Within r2SCAN meta-GGA, orthorhombic CaPdAs2 (Cmcm, No. 63) is found to have an elastic constant (C11) of 165 GPa, an elastic constant (C12) of 42.1 GPa, an elastic constant (C13) of 73.8 GPa, an elastic constant (C22) of 59.6 GPa, an elastic constant (C23) of 37.1 GPa and an elastic constant (C33) of 106 GPa. Within r²SCAN+rVV10, monoclinic C4H13Cl2N5O2 (C2/c, No. 15) is found to have an elastic constant (C44) of 7.1 GPa, an elastic constant (C55) of 10.8 GPa, an elastic constant (C66) of 3.5 GPa, an elastic constant (C15) of -1.9 GPa, an elastic constant (C25) of 7.1 GPa and an elastic constant (C35) of 15.7 GPa. tetragonal ScTiRh (P4/nmm, No. 129) was studied in r2SCAN meta-GGA, where its elastic constant (C11) equals 221 GPa, its elastic constant (C12) equals 84.4 GPa, its elastic constant (C13) equals 85.2 GPa, its elastic constant (C33) equals 165 GPa, its elastic constant (C44) equals 65.2 GPa and its elastic constant (C66) equals 57.7 GPa. Within r2SCAN meta-GGA, orthorhombic Cr3FeB2 (Fmm2, No. 42) is found to have an elastic constant (C44) of 175 GPa, an elastic constant (C55) of 231 GPa and an elastic constant (C66) of 195 GPa. Within r2SCAN meta-GGA, monoclinic MnCu2Au2 (C2/m, No. 12) is found to have an elastic constant (C11) of 197 GPa, an elastic constant (C12) of 127 GPa, an elastic constant (C13) of 109 GPa, an elastic constant (C22) of 169 GPa, an elastic constant (C23) of 130 GPa and an elastic constant (C33) of 183 GPa. Within r2SCAN meta-GGA, Ti4CuSi4 (C2/m) is found to have an elastic constant (C11) of 335 GPa, an elastic constant (C12) of 90.9 GPa, an elastic constant (C13) of 62.5 GPa, an elastic constant (C22) of 243 GPa, an elastic constant (C23) of 112 GPa and an elastic constant (C33) of 298 GPa. orthorhombic WPd2Pt3 (Cmmm, No. 65) was studied in r2SCAN meta-GGA, where its elastic constant (C11) equals 345 GPa, its elastic constant (C12) equals 210 GPa, its elastic constant (C13) equals 203 GPa, its elastic constant (C22) equals 357 GPa, its elastic constant (C23) equals 205 GPa and its elastic constant (C33) equals 362 GPa. cubic Ca6YS8 (Fm-3m, No. 225) was studied in r2SCAN meta-GGA, where its elastic constant (C11) equals 110 GPa, its elastic constant (C12) equals 23.8 GPa and its elastic constant (C44) equals 20.8 GPa.